compound & theory & remark & result \\
\hline
GaAs grown at 900 °C with anion share 0.65, incorporating 32% AlAs and 10^19.5 beryllium atoms per cm³ & our DFT code (r²SCAN) & - & log10 p (cm^-3) 19.50; log₁₀ of the concentration of compensating charges in cm⁻³ 14.81; log₁₀(solubility/cm⁻³) 20.57; supersaturation expressed as a chemical potential difference -0.542 eV \\
GaSe containing 10^17.5 Zn atoms/cm³, grown at 900 °C and anion richness 0.7 (0 = anion-poor, 1 = anion-rich) & VASP (PBEsol with hybrid band edges) & - & log10 p (cm^-3) 14.57; log₁₀(solubility/cm⁻³) 18.59; supersaturation expressed as a chemical potential difference -0.456 eV \\
4H-SiC, doped with 10^19.3 cm⁻³ Al, grown at 2175 °C with anion share 1 and 10^−1 bar of hydrogen & HSE06 defect energies in mass action & hydrogen from H2 or its compound with the anion, whichever gives it the lower chemical potential & log10 p (cm^-3) 18.10; supersaturation expressed as a chemical potential difference -0.876 eV \\
Ge grown at 750 °C and doped with Ga to 10^19.75 cm⁻³ & our DFT code (r²SCAN) & - & log10 p (cm^-3) 19.75; acceptor energy level 0.00847 eV; supersaturation expressed as a chemical potential difference -0.702 eV \\